* Ru (No. 194), under a constant hydrostatic tension of 2 GPa, in shear on (0001) along [1-100], other stresses relaxed, stress and strain counted from the hydrostatic state: r²SCAN ΔV/V_0 at shear strain γ = 1.4% 0.0 %, ΔV/V_0 at shear strain γ = 3.5% 0.1 %, ΔV/V_0 at shear strain γ = 7% 0.3 %, ΔV/V_0 at shear strain γ = 10.5% 0.7 %, ΔV/V_0 at shear strain γ = 12.2% 0.8 %, ΔV/V_0 at shear strain γ = 14% 1.1 %
* Pd-Al compound Pd₂Al₃ (No. 164), D513 structure, in tension along [0001], other stresses relaxed: r²SCAN volume change at 15% tensile strain 6.2 %, volume change at 17.5% tensile strain 6.9 %, volume change at 20% tensile strain 7.7 %, volume change at 22.5% tensile strain 8.4 %